DFT results

| Formula | Space group | Case | Theory | Remark | Result |
|---|---|---|---|---|---|
| Sn2CGe | P63mc | - | DFT-PBEsol | - | C33 156.6 GPa; C44 30.20 GPa; Poisson's ratio from the Hill-averaged bulk and shear moduli 0.309; empirical-model Hv 4.779 GPa; polycrystalline longitudinal sound velocity 4.316 km/s; polycrystalline shear wave velocity 2.271 km/s |
| Al | - | gallium substitutional, 1 in every 27 substituted | DFT-PBE | - | lattice parameter a 4.047 Å; avg. dopant–NN distance (12 neighbors) 2.874 Å; relative variation of the volume per atom 0.453 % |
| GeSb₂SeTe₃ | #160 | isolated sheet, layer count 1 | r²SCAN+rVV10 | doubtful | IP 4.55 eV |
| Li₄C₂P₃N | #38 | - | PET-OMat-S (machine-learned potential) | - | VRH shear modulus G 6.51 GPa; VRH Young's modulus 17.88 GPa; ω_max(Γ) of the simulation cell 1828 cm^-1; mixing energy relative to Li₂CN₂ and Li₂CP₂ in the I4/mmm structure 25.25 meV atom⁻¹; Poisson's ratio from the Hill-averaged bulk and shear moduli 0.372; polycrystalline longitudinal sound velocity 5.022 km/s |
| TaMoS₂Se₂ | #156 | - | rev-vdW-DF2 | doubtful | electronic DOS in a window of about ±0.4 eV centered on the Fermi energy 0.352 states/eV per atom |
| HfZrSn2Se8 | - | sheet | DFT-r2SCAN | - | ΔEf -0.93 eV per atom |
| NbMo | Cmmm | - | SevenNet-0 (machine-learned potential) | - | ΔEf -0.15 eV per atom |
| Nb5TeSeS2 | Cm | - | PET-OMat-S (machine-learned potential) | - | average volume per atom 18.8 Å³/atom |
| Sc₂TiSiO₇ | #8 | (010) surface, film 8.7 angstroms in thickness | rigid-ion Morse (force field) | - | specific surface energy 1.52 J/m2 |
| Cd₂SSe | #156 | arsenic replacing selenium, biaxial ε∥ = -2.4% on (0001), 11.1% As | mBJ | - | total spin moment per cell 1 μB; largest local magnetic moment (spin contribution) 0.306 μB |
| Ti₂SiGe | #47 | - | SCAN | - | electronic DOS in a window of about ±0.4 eV centered on the Fermi energy 0.567 states/eV per atom |
| wurtzite AlP | P63mc | (11-20) surface, 11.7 Å film | DFT-PBE | - | mean nearest-neighbour distance 2.350 Å; slab thickness between the outermost nuclei 10.05 Å; minimum interatomic distance 2.310 Å |